First-principles data

crystal & space group & system & theory & remark & result \\
\hline
Rh5Pt & P-62m & - & r²SCAN & - & C$_{33}$ 413.5 GPa; C$_{44}$ 67.54 GPa; Poisson's ratio (Voigt–Reuss–Hill average) 0.343; longitudinal sound velocity v$_l$ (polycrystalline) 5.404 km s⁻¹; transverse wave speed c$_T$ in a polycrystalline solid 2.643 km s⁻¹; elastic Debye temperature θ$_D$ 366.5 K \\
calcium indium iodide (CaInI$_3$) & R3m, No. 160 & - & PBEsol & - & C$_{33}$ 19.41 GPa; C$_{44}$ 9.50 GPa; Poisson's ratio (Voigt–Reuss–Hill average) 0.308; longitudinal sound velocity v$_l$ (polycrystalline) 2.383 km s⁻¹; transverse wave speed c$_T$ in a polycrystalline solid 1.255 km s⁻¹; elastic Debye temperature θ$_D$ 117.0 K \\
strontium nickel bromide (SrNiBr$_6$) & R$\bar{3}$, No. 148 & - & PBEsol & - & C$_{33}$ 42.67 GPa; C$_{44}$ 8.73 GPa \\
K$_5$CuO$_2$Te & P4/mmm, No. 123 & - & PBEsol & - & C$_{33}$ 51.24 GPa; C$_{44}$ 7.68 GPa; Poisson's ratio (Voigt–Reuss–Hill average) 0.301; longitudinal sound velocity v$_l$ (polycrystalline) 3.812 km s⁻¹; transverse wave speed c$_T$ in a polycrystalline solid 2.033 km s⁻¹; elastic Debye temperature θ$_D$ 222.2 K \\
δ-Ni$_2$Al$_3$ & - & - & PBEsol & - & C$_{33}$ 302.7 GPa; C$_{44}$ 93.83 GPa; Poisson's ratio (Voigt–Reuss–Hill average) 0.233; longitudinal sound velocity v$_l$ (polycrystalline) 7.390 km s⁻¹; transverse wave speed c$_T$ in a polycrystalline solid 4.360 km s⁻¹; elastic Debye temperature θ$_D$ 604.2 K \\
SrMg$_2$As$_2$O$_8$ & P$\bar{3}$, No. 147 & - & r²SCAN & - & C$_{33}$ 110.8 GPa; C$_{44}$ 20.65 GPa; Poisson's ratio (Voigt–Reuss–Hill average) 0.354; longitudinal sound velocity v$_l$ (polycrystalline) 5.717 km s⁻¹; transverse wave speed c$_T$ in a polycrystalline solid 2.719 km s⁻¹; elastic Debye temperature θ$_D$ 364.0 K \\
rhodium palladium phosphide (RhPdP) & P4/nmm, No. 129 & on the lattice of RhPdAs & r²SCAN & - & C$_{33}$ 192.2 GPa; C$_{44}$ 12.47 GPa; Poisson's ratio (Voigt–Reuss–Hill average) 0.328 \\
hafnium iron silicide (HfFeSi) & P4/nmm, No. 129 & - & GAM & doubtful: it relaxed to a cell whose proportions differ from the given one's by over 8% & C$_{33}$ 363.3 GPa; C$_{44}$ 129.2 GPa; Poisson's ratio (Voigt–Reuss–Hill average) 0.241; longitudinal sound velocity v$_l$ (polycrystalline) 6.070 km s⁻¹; transverse wave speed c$_T$ in a polycrystalline solid 3.545 km s⁻¹; elastic Debye temperature θ$_D$ 483.1 K \\
Fe-Rh-Ga compound FeRh$_2$Ga$_3$ & P4/mmm, No. 123 & on the lattice of FeRh2Al3 & HSE06 & - & C$_{33}$ 390.1 GPa; C$_{44}$ 116.8 GPa; Poisson's ratio (Voigt–Reuss–Hill average) 0.292; longitudinal sound velocity v$_l$ (polycrystalline) 6.146 km s⁻¹; transverse wave speed c$_T$ in a polycrystalline solid 3.333 km s⁻¹; elastic Debye temperature θ$_D$ 477.3 K \\
sodium iridium sulfide (NaIrS$_2$) & P$\bar{3}$m1, No. 164 & - & HSE06 & - & C$_{33}$ 102.8 GPa; C$_{44}$ 28.10 GPa; Poisson's ratio (Voigt–Reuss–Hill average) 0.271; longitudinal sound velocity v$_l$ (polycrystalline) 4.638 km s⁻¹; transverse wave speed c$_T$ in a polycrystalline solid 2.600 km s⁻¹; elastic Debye temperature θ$_D$ 329.4 K \\
ordered Rb$_{1.5}$KLi$_{0.5}$As & R$\bar{3}$m, No. 166 & on the lattice of Rb3K2LiSb2 & HSE06 & - & C$_{33}$ 12.40 GPa; C$_{44}$ 3.24 GPa; Poisson's ratio (Voigt–Reuss–Hill average) 0.250; longitudinal sound velocity v$_l$ (polycrystalline) 2.279 km s⁻¹; transverse wave speed c$_T$ in a polycrystalline solid 1.316 km s⁻¹; elastic Debye temperature θ$_D$ 127.1 K \\
zirconium silver silicide (ZrAgSi$_2$) & P4/nmm, No. 129 & - & HSE06 & - & C$_{33}$ 179.3 GPa; C$_{44}$ 84.51 GPa; Poisson's ratio (Voigt–Reuss–Hill average) 0.248; longitudinal sound velocity v$_l$ (polycrystalline) 6.061 km s⁻¹; transverse wave speed c$_T$ in a polycrystalline solid 3.509 km s⁻¹; elastic Debye temperature θ$_D$ 452.0 K \\